DFT results

| formula | space group | system | method | remark | result |
|---|---|---|---|---|---|
| Ta<sub>3</sub>Pd intermetallic | Cmmm | at a pressure of 12 GPa | DFT (PBEsol) | - | mean density of states in a window of roughly ±0.2 eV centred on E<sub>F</sub> 0.855 states/eV per atom; Fermi-surface average of v<sub>F</sub> 4.433 10⁵ m/s |
| ZrTe5 | Cmcm | +1.5% uniaxial strain along [001], other dimensions held | r²SCAN+D3(BJ) | - | average distance from each atom to its closest neighbor 2.885 Å; shortest Zr–neighbor distance in the first coordination shell 2.964 Å; longest Zr bond length in the first coordination shell 3.001 Å |
| indium palladium mercury chloride (In<sub>2</sub>PdHg<sub>2</sub>Cl<sub>8</sub>) | C2/m | - | rVV10 | doubtful | m<sub>e</sub>* 1.53 m_e |
| magnesium cadmium zinc telluride (Mg<sub>3</sub>Cd<sub>2</sub>ZnTe<sub>6</sub>) | P3m1 | - | DFT (PBEsol) | - | lowest Γ-point phonon frequency excluding acoustic modes (imaginary reported as negative) 18.30 cm-1 |
| MnFe2PdPt2 | P4mm | on the lattice of MnFe2PdNi2 | DFT-LDA | - | mean density of states in a window of roughly ±0.2 eV centred on E<sub>F</sub> 1.122 states/eV per atom; degree of spin polarisation around E<sub>F</sub> 16.81 %; maximum local spin moment 2.562 Bohr magnetons |
| CuCN | P6mm | +1.2% (11-20) biaxial strain | r2SCAN meta-GGA | - | atomic volume 16 A^3/atom |
| aluminum telluride (Al<sub>2</sub>Te<sub>3</sub>) | R-3c | - | DFT (PBEsol) | - | atomic volume 27 A^3/atom |
| C<sub>22</sub>H<sub>18</sub>N<sub>2</sub>O<sub>2</sub>S<sub>4</sub> | P2<sub>1</sub>/c | at a pressure of 2 GPa | r²SCAN+D3(BJ) | - | longest C bond length in the first coordination shell 1.499 Å; ΔV/V<sub>0</sub> -11.36 % |